When Co replacing Si in 3C-carborundum [F$\bar{4}$3m, no. 216] (3C polytype, charge 0, spin 1/2, about Cs symmetry, nucleus: Si with 4 C at 1.87 to 1.89 Å, 3.13 Å from the atom with the most spin, mean of 2 alike) is calculated with r²SCAN on HSE06 geometries (remark: the isotropic part lacks core polarization), the A$_{iso}$(²⁹Si) is -19.4 MHz and the axial spin-dipolar term b of the ²⁹Si A-tensor (A∥ = a$_{iso}$ + 2b) is -1.75 MHz.
When Zr replacing Si neighboring P replacing Si in α-quartz silicon(IV) oxide (charge 0, spin 1/2, about C1 symmetry, nucleus: Si with 4 O at 1.60 to 1.63 Å, 3.0 Å from the atom with the most spin) is calculated with DFT-HSE06 (remark: this charge is never the stable one; the isotropic part lacks core polarization), the A$_{iso}$(²⁹Si) is -7.39 MHz and the axial spin-dipolar term b of the ²⁹Si A-tensor (A∥ = a$_{iso}$ + 2b) is -0.64 MHz.